DFT results

A Zn atom (bonded to 5 O; to 4 O without the defect; 2.49 Å from the defect) at interstitial H (charge +1; as a hydroxyl; nearest metals Ga at 2.4 Å, Zn at 2.5 Å, Zn at 2.6 Å, Zn at 2.8 Å and Ga at 2.9 Å) in a-InGaZnO (In:Ga:Zn = 1:1:2) was studied in HSE06 on r2SCAN geometries (remark: such values missed their lab check; a learned potential made the glass), where its ⁶⁷Zn quadrupole coupling C_Q (eQV_zz/h) equals -26.2 MHz.

A Zn atom (bonded to 4 O; 2.91 Å from the defect) (the lower in coupling of 2 such) at an O vacancy holding one H (charge -1; as H on metal; the missing O was bonded to 2 In and 1 Zn; nearest metals Zn at 1.4 Å, Ga at 1.5 Å, In at 2.4 Å, Zn at 2.9 Å and Zn at 3.5 Å) in amorphous InGaZnO4 (cooled at 3 K/ps) was studied in LAK on r2SCAN geometries (remark: such values missed their lab check; a learned potential made the glass; metals trap two of the electrons, and in HSE06 such forms are almost never as stable as charge +1), where its ⁶⁷Zn quadrupole coupling C_Q (eQV_zz/h) equals 28.0 MHz.

Within DFT (r2SCAN), a Zn atom (bonded to 4 O at 1.91 to 2.03 Å) in amorphous In-Zn oxide (In:Zn = 1:5) (defect-free, quenched sample 1) (remark: such values missed their lab check; a learned potential made the glass) is found to have a ⁶⁷Zn quadrupole coupling C_Q (eQV_zz/h) of 22.5 MHz and a ηQ of 0.67.

A Zn atom (bonded to 4 O; 3.33 Å from the defect) at an O vacancy (charge +2; the missing O was bonded to 2 In and 1 Zn; nearest metals Zn at 2.0 Å, In at 2.3 Å, In at 2.6 Å, Ga at 3.2 Å and Zn at 3.3 Å) in amorphous In-Ga-Zn oxide (In:Ga:Zn = 3:1:2) was studied in HSE06 on r2SCAN geometries (remark: such values missed their lab check; a learned potential made the glass), where its ⁶⁷Zn quadrupole coupling C_Q (eQV_zz/h) equals 25.3 MHz.

A Zn atom (bonded to 4 O; 3.08 Å from the defect) at an O vacancy holding two H (charge +2; as one H on metal and a hydroxyl; the missing O was bonded to 3 In and 1 Zn; nearest metals Zn at 2.1 Å, In at 2.1 Å, In at 2.2 Å, In at 2.7 Å and Zn at 2.8 Å) in amorphous In-Zn-O with In:Zn = 1:3 was studied in DFT (r2SCAN) (remark: such values missed their lab check; a learned potential made the glass), where its ⁶⁷Zn quadrupole coupling C_Q (eQV_zz/h) equals 30.9 MHz and its ηQ equals 0.28.

Within DFT (r2SCAN), a Zn atom (bonded to 4 O at 1.89 to 2.02 Å) in a-InGaZnO (In:Ga:Zn = 1:3:2) (undefected host, quenched structure no. 7) (remark: such values missed their lab check; a learned potential made the glass) is found to have a ⁶⁷Zn quadrupole coupling C_Q (eQV_zz/h) of -21.3 MHz and a ηQ of 0.24.

Within LAK on r2SCAN geometries, a Zn atom (bonded to 4 O; 3.41 Å from the defect) at an O vacancy (charge +2; the missing O was bonded to 1 In and 2 Zn; nearest metals In at 2.1 Å, Zn at 2.3 Å, Zn at 3.0 Å, Ga at 3.3 Å and Zn at 3.4 Å) in a-InGaZnO (In:Ga:Zn = 1:3:6) (remark: such values missed their lab check; a learned potential made the glass) is found to have a ⁶⁷Zn quadrupole coupling C_Q (eQV_zz/h) of 35.8 MHz.